DFT results

Compound  Symmetry  System  Method  Remark  Formation energy [eV]
Ba6AgN  R-3  neutral nitrogen vacancy, 32-atom cell, from the pure elements  HSE06  doubtful: it includes the strain energy of another functional's geometry  1.33
Zn6S5Se  P31m  neutral Zn vacancy (site 1 of 3), 36-atom cell, from the pure elements  PBEsol  -  4.00
NbMo3Se6Te2  P3m1  neutral Mo vacancy (site 2 of 3), 36-atom cell, from the pure elements  LDA  doubtful: it includes the strain energy of another functional's geometry  4.05
Ti3VC2N2  Cm  neutral B interstitial, 32-atom cell, from the pure elements  PBEsol  -  1.88
Hg4ZnSe2Te3  Imm2  neutral Se interstitial, 30-atom cell, from the pure elements  PBEsol  -  0.82
ScHfGa6  P4/mmm  neutral Ga vacancy (next to 8 Ga and 4 Sc), 32-atom cell, from the pure elements  HSE06  doubtful: it includes the strain energy of another functional's geometry  0.64
ZrNi4P2  P42/mnm  neutral Zr vacancy, 28-atom cell, from the pure elements  LDA  doubtful: it includes the strain energy of another functional's geometry  4.15
Mg5In  Cmmm  neutral magnesium-on-indium antisite defect, 36-atom cell, In-rich  PBEsol  -  0.57